Calculated properties

Calculations on F-containing amorphous HfO$_{2}$ (restructured, HF uptake of 6.7 molecules nm⁻²) (surface area of 1.20 nm² per cell) with RPBE//r2SCAN+rVV10 (remark: a rebuilt layer, which a real surface needn't reach; one patch of a glass that a learned potential made) yield an E$_{vac}$(modified) − E$_{vac}$(unmodified), each relative to the potential deep in the slab of -0.54 eV.

With HSE06//r2SCAN+rVV10, we obtain for Br-exchanged Si(110):H (one H per top Si atom) with 2.4 H per nm² converted to Br (surface area of 1.25 nm² per cell) (remark: r2SCAN+rVV10 missed its lab check on level shifts) an E$_{vac}$(modified) − E$_{vac}$(unmodified), each relative to the potential deep in the slab of 0.49 eV.

With RPBE//r2SCAN+rVV10, we obtain for AlN(10-10), with one NH2 on each top Al and one H on each top N, after adsorbing 8.6 HCl per nm² (surface area of 0.93 nm² per cell) an E$_{vac}$(modified) − E$_{vac}$(unmodified), each relative to the potential deep in the slab of 1.83 eV.

With rev-vdW-DF2//r2SCAN+rVV10, we obtain for β-Si$_{3}$N$_{4}$(0001) (6.0 OH/nm², 6.0 NH/nm²) after F substitution of 0.7 OH/nm² (surface area of 1.50 nm² per cell) (remark: the starting surface has a lower form) an E$_{vac}$(modified) − E$_{vac}$(unmodified), each relative to the potential deep in the slab of -0.04 eV.